Computed values

compound  space group  system  theory  remark  result
an isolated pair of neutral Sn and Ba atoms  -  lowest electronic state found, relative to the separate atoms  scalar-relativistic MP2  not checked against measurements  interaction energy (1 Å apart) 318.2 eV; interaction energy (1.1 Å apart) 209.5 eV; interaction energy (1.2 Å apart) 141.9 eV; interaction energy (1.3 Å apart) 98.11 eV; interaction energy (1.4 Å apart) 68.60 eV; interaction energy (1.5 Å apart) 48.08 eV
gas-phase dissociation CrO2HEt → CrO2H + C2H5  -  -  r²SCAN-D4//ωB97X-D3(BJ)  not checked against measurements; the double hybrid and the other functionals disagree  bond dissociation energy at 0 K 2.47 eV
unimolecular gas-phase decomposition of GaF2(OH) to GaF2 + OH  -  -  r²SCAN-D4//ωB97X-D3(BJ)  not checked against measurements  bond dissociation energy at 0 K 4.06 eV
W_5/θ-TaN(0001):NH (1 ML, on the next N sites)  -  -  DFT-PBEsol  an idealized termination; the same calculation in r2SCAN+rVV10 missed its lab check; reactions weren't searched for, so a lower one may exist  energy of a form that breaks surface bonds, relative to the lowest intact form -2.95 eV
gaseous Co(tBu-dad)2  -  tBu-dad: 1,4-di-tert-butyl-1,4-diazabutadiene  PBE0-D3(BJ)  -  energy of the broken-symmetry quartet relative to the doublet 28.1 kJ/mol
AlN(10-10), with one NH2 on each top Al and one H on each top N  -  reaction N-H* + AlMe2(OiPr) → N-AlMe(OiPr)* + CH4 (first ligand exchange), 0.93 nm² cell  RPBE//r²SCAN+rVV10  r2SCAN+rVV10 missed its lab check on barriers; a higher saddle may lie on the way; other bonds change too  activation barrier (from the adsorbed state) 0.95 eV; transition-state energy (relative to the separated reactants) 0.79 eV; reverse barrier (from the adsorbed products) 2.02 eV
the gas-phase dissociation SiI(NMe2) → Si(NMe2) + I  -  -  PBE0-D3(BJ)//ωB97X-D3(BJ)  not checked against measurements  bond dissociation energy at 0 K 3.04 eV
W  Im-3m  freestanding 0.73 nm (111) film, 8-layer slab at 300 K, current in the [10-1] direction  DFT (r2SCAN)  not checked against measurements; magnetic here, unlike the bulk, perhaps spuriously; functionals differ widely on its moments  ballistic conductance per width 5.02 G₀/nm; ballistic conductance per cross-sectional area 0.531 ×10¹⁵ S/m²; ratio to the bulk's ballistic conductance per area 0.671; ratio to the bulk's conductivity (at the same constant relaxation time) 0.246; share of the ballistic conductance in the majority spin channel 51 %
product adduct in the gas-phase ligand-exchange reaction of WCl5 with SiH(CH3)3 to give WHCl4 and SiCl(CH3)3  -  calculated as a doublet  ωB97M-V//ωB97X-D3(BJ)  not checked against measurements; strong spin-orbit coupling is left out  enthalpy at 298 K relative to the separated reactants -68.9 kJ/mol
reaction H2* → 2 H* on Al/Ni-terminated NiAl(110) precovered with 12.8 Al per nm²  -  in-plane cell area 0.94 nm²  harmonic transition-state theory on rev-vdW-DF2  this method missed its lab check on clean surfaces' barriers  log10 of the forward rate constant in s⁻¹ (200 °C) 0.3; log10 of the forward rate constant in s⁻¹ (300 °C) 1.9; log10 of the forward rate constant in s⁻¹ (400 °C) 3.0; log10 of the backward rate constant in s⁻¹ (300 °C, per site at unit coverages) 4.2; log10 of the reaction probability per collision from the gas (300 °C) -9.6
antipolar orthorhombic (Pbca) Hf0.75Zr0.25O2  -  stress-free, one quasi-random Hf24Zr8O64 cell  DFT (r2SCAN)  not checked against measurements  energy relative to the polar Pca21 phase -14.5 meV per formula unit
ZnInGaO4  R3m  sodium replacing gallium, at the chemical-potential limit giving the lowest formation energy, Δμ(Na) = -2.34 eV, Δμ(Ga) = -3.76 eV (elemental references)  r²SCAN with HSE06 band edges  not checked against measurements  formation energy with Fermi level at valence band top (charge 0) 4.48 eV; formation energy with Fermi level at valence band top (charge -2) 6.13 eV
gaseous SnMe3(CH2SiMe3)  -  name: trimethyl(trimethylsilylmethyl)tin  binary-encounter-Bethe (BEB) theory on Hartree-Fock orbitals with an ωB97M-V threshold  not checked against measurements  total electron-impact ionization cross section at 70 eV 27.4 Å²; total electron-impact ionization cross section at 100 eV 26.2 Å²; total electron-impact ionization cross section at 200 eV 20.3 Å²; total electron-impact ionization cross section at 500 eV 11.6 Å²; total electron-impact ionization cross section at 1000 eV 6.98 Å²
C atom occupying a grain-boundary interstice in hcp Ru, asymmetric 22° boundary, (10 -9 -1 7)/(5 -11 6 7)  -  101 sites prescreened with a machine-learned potential, this one at rank 9 from the most stable, 0.84 solute atoms per square nanometre  DFT (r2SCAN)  not checked against measurements; it moved off that site as it relaxed  segregation energy from its most stable site in bulk Ru (negative if bound) -1.57 eV
beta-Ga2O3  C2/m  nitrogen–nitrogen defect pair (N_{O}–N_{O}), q = -1, S = 1/2, O site (3 Ga neighbors, mean distance 1.87 Å) and O site (3 Ga neighbors, mean distance 1.87 Å), near-C2h symmetry  DD-PBE0 on HSE06 geometries  this charge is never the stable one  net spin on all the Ga atoms -0.01 electrons; net spin on all the N atoms 0.97 electrons; net spin on all the O atoms 0.04 electrons
alpha-quartz SiO2  P3221  nitrogen in an interstitial position  hybrid DFT (HSE06)  -  distance from the N atom to its nearest neighbour, O (charge +3) 1.07 Å; distance from the N atom to its nearest neighbour, O (charge +2) 1.12 Å; distance from the N atom to its nearest neighbour, O (charge +1) 1.20 Å; distance from the N atom to its nearest neighbour, O (charge 0) 1.30 Å; distance from the N atom to its nearest neighbour, O (charge -1) 1.43 Å; distance from the N atom to its nearest neighbour, Si (charge -3) 1.66 Å
amorphous indium zinc oxide with an atomic In:Zn ratio of 1:3  -  O atom (of a hydroxyl; neighbours Zn at 2.03 Å (which has 4 O), Zn at 2.04 Å (4 O), Zn at 2.09 Å (4 O); H at 1.003 Å; 1.0 Å from the defect) at interstitial H (charge +1; as a hydroxyl; nearest metals Zn at 2.3 Å, Zn at 2.4 Å, Zn at 2.4 Å, Zn at 2.6 Å and Zn at 2.6 Å)  r²SCAN with a full core hole  such values missed their lab check; a learned potential made the glass  shift of the onset of the O K-edge absorption (relative to the same atom without the defect) 1.76 eV; shift of the centroid of the O K-edge absorption (relative to the same atom without the defect) 1.16 eV
an isolated pair of neutral B and Kr atoms  -  lowest electronic state found, spin-unrestricted  scalar-relativistic r²SCAN  -  expectation value of S² (2.6 Å apart) 0.76; expectation value of S² (2.8 Å apart) 0.76; expectation value of S² (3 Å apart) 0.76
gaseous ZnEt(OSiH3)  -  name: ethyl(siloxo)zinc  ωB97X-D3(BJ)  -  zero-point energy 2.575 eV
ZnO (P63mc) with Ge on 6.25% of the Zn sites (2.6×10²¹ cm⁻³)  -  periodic array of neutral dopants, at the undoped r2SCAN lattice, no spin-orbit coupling  DFT (r2SCAN)  not checked against measurements  calculated mean energy of the impurity band in the gap (above the valence band edge) 0.79 eV; calculated bottom of the impurity band in the gap (above the valence band edge) 0.13 eV; calculated top of the impurity band in the gap (above the valence band edge) 0.99 eV; filling of the impurity band in the gap 100 %; share on Ge of the impurity band in the gap 23 %; share on Ge's neighbors of the impurity band in the gap 51 %
layered hexagonal (held flat) Al0.67Sc0.33N with compensating vacancies on 2.08% of the cation sites and compensating vacancies on 2.08% of the N sites  -  zero stress, one Al31Sc16N47 special quasirandom structure (SQS)  r²SCAN+rVV10  -  effective coordination number of Al 4.4; mean bond length of Al 1.962 Å; effective coordination number of Sc 4.7; mean bond length of Sc 2.109 Å; effective coordination number of N 4.4; mean bond length of N 2.002 Å
Ir-on-Ir(111) thermal ALD recipe with the pulse order Ir(C5H4C2H5)(CO)2 → H2O  -  doses: 10 Pa for 2 s then 100 Pa for 10 s, with 5 s purges  a mean-field microkinetic model on optB88-vdW//rev-vdW-DF2 (worse than guessing on published processes)  this model missed its lab check; the precursor already loosens a ligand as it lands; the model has no sink for the precursor's carbon, so any that stays limits growth; no growth of Ir, with solid C favoured; that may be false, as this functional puts deposition too far uphill; not yet steady  net Ir growth per cycle (100 °C) 0.00 atoms/nm²
thermal atomic layer deposition of rhodium from [Rh(C2H4)2(acac)] and HCOOH on the Rh(211) surface  -  doses: 10 Pa for 2 s then 100 Pa for 10 s, with 5 s purges, acac: acetylacetonate  a mean-field microkinetic model on optB88-vdW//rev-vdW-DF2 (worse than guessing on published processes)  this model missed its lab check; every site acts as a step edge in the model; the model has no sink for the precursor's carbon, so any that stays limits growth; no sign that the precursor is stable  highest temperature of the ALD window (scanned from 50 to 400 °C) 400 °C
interstitial H in amorphous In-Ga-Zn-O with an In:Ga:Zn atomic ratio of 2:1:2  -  mean of 3 sites, metal coordination of the hydroxyl O: 1 In + 2 Zn  hybrid DFT (HSE06)  a learned potential made the glass; not checked against measurements  lowest single-hop barrier (charge +1, the proton moves to another O) 0.79 eV